We ran phonons alone in r²SCAN, at 300 K on Be$_{15}$Pd$_{2}$Li [R$\bar{3}$m, rhombohedral] and found that its electron mean free path λ at 300 K (r2SCAN, with any SOC correction) is 13.9 nm and its electron-phonon resistivity ρ$_{e}$-ph at T = 300 K is 17.94 uOhm cm. We ran phonons alone in r²SCAN, at 300 K on Sc2ZnB6 [Cmmm] and found that its electron mean free path λ at 300 K (r2SCAN, with any SOC correction) is 13.6 nm and its electron-phonon resistivity ρ$_{e}$-ph at T = 300 K is 14.87 uOhm cm.